{"compound": "monoclinic Cl4 S2 Te2 Zr3", "space_group": "P2, #3", "method": "HSEsol", "volume [Å³/atom]": 28}